- TlAs, (110) film, about 9 Å thick: PBE+D3(BJ) electron affinity 4.39 eV
- ZrTi3O8(100) surface in Cmmm, orthorhombic, 9.7 Å thick layer: GGA-PBE electron affinity 5.63 eV
- CdCl2, Cd-site Sb (Sb_Cd) in a sheet, with 8.33% antimony: r²SCAN electron affinity 3.84 eV
- RuTe2, slab model of the (010) surface, thickness of about 13 Å, with substitution of the outermost Te by Se: GGA-PBE electron affinity 4.58 eV
- CO2(0001) surface in P3121, trigonal, 7.7 Å thick layer: PBE+D3(BJ) electron affinity 3.82 eV
- Mg2SnO4(010) surface in Pbam, orthorhombic, 14.7 Å thick layer: GGA-PBEsol electron affinity 3.74 eV
- InN(11-20) surface, 7.0 Å thick layer: GGA-PBE electron affinity 4.72 eV; vs experiment: InN (P63mc): electron affinity 5.8 eV
- layered hexagonal AlN in P63/mmc, (11-20) surface, 8.3 Å film: r2SCAN+D3(BJ) electron affinity 2.29 eV; vs experiment: AlN (phase not stated): electron affinity 1.9 eV (clean surface, approximate)